DFT results

| Compound | Method | Remark | Thermodynamic threshold (T = 0 K) [eV] |
|---|---|---|---|
| the gas-phase ion-pair formation e⁻ + Mo(NtBu)2Br2 → Mo(NtBu)Br2⁻ + NtBu⁺ (rearranged) + e⁻ | PBE0-D3(BJ)//ωB97X-D3(BJ) | not checked against measurements; the double hybrid and the other functionals disagree; a ground state's spin is unsure | 8.64 |
| gas-phase ion-pair formation e⁻ + BMe2(OiPr) → BMe(OiPr)⁺ + CH3⁻ + e⁻ | ωB97M-V//ωB97X-D3(BJ) | not checked against measurements | 9.66 |
| gas-phase dissociative electron attachment e⁻ + InMe(NiPr2) → In(NiPr2) + CH3⁻ | PBE0-D3(BJ)//ωB97X-D3(BJ) | not checked against measurements | 0.81 |
| the gas-phase ion-pair formation e⁻ + disilazane → SiH3NH⁺ (rearranged) + SiH3⁻ + e⁻ | r²SCAN-D4//ωB97X-D3(BJ) | not checked against measurements | 9.04 |